Calculated properties

Task: estimate the PBEsol result for the (110) surface of quaternary Heusler MnRhCoSn (F-43m) (6.4 Å film).
Answer: average DOS within approximately ±0.2 eV of the Fermi level 0.902 states/eV per atom, near-EF spin polarization -5.06 % and maximum local spin moment 3.766 μB

Task: estimate the PBEsol result for SrNiCu2 (R-3m, #166).
Answer: average DOS within approximately ±0.2 eV of the Fermi level 0.491 states/eV per atom, mean magnitude of the group velocity on the Fermi surface 4.961 10⁵ m/s, Hill shear modulus 31.54 GPa, isotropic Young's modulus in the Voigt–Reuss–Hill (VRH) scheme 82.21 GPa, c11 172.3 GPa and c12 60.93 GPa

Q: What does HSE06 give for Sr5Au4Ge (P4/mmm)?
A: The average DOS within approximately ±0.2 eV of the Fermi level is 0.542 states/eV per atom.

Q: What does HSE06 give for a (100)-cut slab of ZrNb2C2 (about 10 Å thick (on the ordered crystal's own axes))?
A: The average DOS within approximately ±0.2 eV of the Fermi level is 0.295 states/eV per atom.

Q: What does r²SCAN give for a (110)-cut slab of MgRu2Al3 (about 9 Å thick (on the ordered crystal's own axes), with In for the outermost Al) (remark: doubtful)?
A: The average DOS within approximately ±0.2 eV of the Fermi level is 0.585 states/eV per atom.

Task: estimate the HSE06 result for RhZnSb(110) (F-43m, #216) (12.8 Å film).
Answer: average DOS within approximately ±0.2 eV of the Fermi level 0.416 states/eV per atom

Task: estimate the r²SCAN result for Mo4Cr(110) (I4/m, #87) (4.9 Å film).
Answer: average DOS within approximately ±0.2 eV of the Fermi level 0.928 states/eV per atom

Q: What does r²SCAN give for a (100)-cut slab of ScZr2Co (about 9 Å thick (on the ordered crystal's own axes))?
A: The average DOS within approximately ±0.2 eV of the Fermi level is 1.281 states/eV per atom.